DFT results

[LAK + Landauer transport] Cl at the Σ3 (112)[1-10] symmetric tilt grain boundary (coherent twin) in bcc Mo, substituting for Mo, 1.37 solute atoms per nm² (remark: the same calculation in r2SCAN missed its lab check on pure metals' clean boundaries): specific resistance added to the clean boundary's = 0.175 fΩ m², specific resistance = 0.842 fΩ m², mean electron reflection probability = 49.3 %, Landauer conductance per area = 0.5851 ×10¹⁵ S/m²
[r2SCAN + Landauer transport] B at the Σ3 (111)[1-10] symmetric tilt grain boundary (coherent twin) in fcc Cu, interstitial, 6.02 solute atoms per nm² (remark: this method missed its lab check on pure metals' clean boundaries; the solute hardly binds there; the solute's site lies off the boundary plane; may not be converged): specific resistance added to the clean boundary's = 0.279 fΩ m², specific resistance = 0.304 fΩ m², mean electron reflection probability = 25.3 %, Landauer conductance per area = 0.8333 ×10¹⁵ S/m²
[LAK + Landauer transport] O impurity at the hcp Ru (11-22)[1-100] symmetric tilt GB, interstitial, 1.06 solute atoms per nm² (remark: the same calculation in r2SCAN missed its lab check on pure metals' clean boundaries; may not be converged): specific resistance added to the clean boundary's = 0.075 fΩ m², specific resistance = 0.468 fΩ m², mean electron reflection probability = 44.1 %, Landauer conductance per area = 0.9418 ×10¹⁵ S/m²
[r2SCAN + Landauer transport] interstitial hydrogen at the Σ3 (112)[1-10] symmetric tilt grain boundary in RuAl with the CsCl structure, 1.15 solute atoms per nm² (remark: this method missed its lab check on pure metals' clean boundaries): specific resistance added to the clean boundary's = -0.019 fΩ m², specific resistance = 0.636 fΩ m², mean electron reflection probability = 46.4 %, Landauer conductance per area = 0.7297 ×10¹⁵ S/m²
[r2SCAN + Landauer transport] interstitial O at the asymmetric 35.4° grain boundary (1 -4 1)/(-11 -4 5) (Σ27) in fcc Rh, site ranked 104 of 146 from the most stable by a learned potential, 1.09 solute atoms per nm² (remark: this method missed its lab check on pure metals' clean boundaries): specific resistance added to the clean boundary's = 0.052 fΩ m², specific resistance = 0.497 fΩ m², mean electron reflection probability (incident from the (1 -4 1) grain) = 54.1 %, mean electron reflection probability (incident from the (-11 -4 5) grain) = 53.7 %, Landauer conductance per area = 1.085 ×10¹⁵ S/m²
[LAK + Landauer transport] substitutional Si (Ni site) at the (011) twin boundary of NiSi in the MnP structure, 3.01 solute atoms per nm² (remark: the same calculation in r2SCAN missed its lab check on pure metals' clean boundaries; may not be converged): specific resistance added to the clean boundary's = 0.25 fΩ m², specific resistance = 2.13 fΩ m², mean electron reflection probability = 54.4 %, Landauer conductance per area = 0.2551 ×10¹⁵ S/m²